Computed values

| formula | space group | theory | result |
|---|---|---|---|
| tetragonal Sc5CoAl4 | P4/mmm, tetragonal | r²SCAN | Sc 3d projected DOS at the Fermi level (states/eV per Sc atom) 0.51; Co 3d projected DOS at the Fermi level (states/eV per Co atom) 0.13; Al 3p projected DOS at the Fermi level (states/eV per Al atom) 0.14 |
| C15H13ClI2N2O3 | P-1 | r²SCAN+rVV10 | number of 2p electrons per nitrogen atom in filled states 3.3; nitrogen 2p band centre (filled states only, valence band top at zero) -5.83 eV; number of 5p electrons per iodine atom in filled states 4.9; iodine 5p band centre (filled states only, valence band top at zero) -1.95 eV; number of 3p electrons per chlorine atom in filled states 5.1; chlorine 3p band centre (filled states only, valence band top at zero) -3.61 eV |